Computed values

Calculations on Au1 Ba1 Sn1 (P6_3/mmc) ((11-20) in-plane biaxial strain of +1.5%, no out-of-plane cell relaxation) with r2SCAN (remark: without LO-TO splitting) yield an ω_max(Γ) of 142 cm⁻¹.